First-principles data

## As2LiPaPd2 (space group No. 164)
r2SCAN results
distance between the nearest palladium and arsenic atoms: 2.53 Å
distance between the nearest lithium and palladium atoms: 2.67 Å
distance between the nearest protactinium and arsenic atoms: 2.93 Å

## Au4RuY5 (space group No. 123)
r2SCAN results
distance between the nearest yttrium and ruthenium atoms: 2.98 Å
distance between the nearest yttrium and gold atoms: 3.08 Å

## Br2Cl2Cs2Eu (space group No. 139)
r2SCAN+rVV10 results
distance between the nearest europium and chlorine atoms: 2.77 Å
distance between the nearest europium and bromine atoms: 2.98 Å
distance between the nearest cesium and bromine atoms: 3.54 Å

## Cl4CsInMn (space group No. 11)
r2SCAN+U+rVV10 results
distance between the nearest manganese and chlorine atoms: 2.33 Å
distance between the nearest indium and chlorine atoms: 2.91 Å
distance between the nearest cesium and chlorine atoms: 3.40 Å

## Al2CrCu4Ti (space group No. 123)
r2SCAN results
distance between the nearest copper and aluminum atoms: 2.57 Å
distance between the nearest titanium and copper atoms: 2.57 Å
distance between the nearest chromium and copper atoms: 2.60 Å

## AlCuF7Na2 (space group No. 74)
r2SCAN results
distance between the nearest aluminum and fluorine atoms: 1.80 Å
distance between the nearest copper and fluorine atoms: 1.88 Å
distance between the nearest sodium and fluorine atoms: 2.21 Å

## Cs2Li2O4Pu (space group No. 12)
r2SCAN results
distance between the nearest lithium and oxygen atoms: 1.99 Å
distance between the nearest plutonium and oxygen atoms: 2.21 Å
distance between the nearest cesium and oxygen atoms: 3.07 Å

## Sr3Y2UN6 (space group C2/m)
r2SCAN results
distance between the nearest uranium and nitrogen atoms: 2.24 Å
distance between the nearest yttrium and nitrogen atoms: 2.45 Å
distance between the nearest strontium and nitrogen atoms: 2.64 Å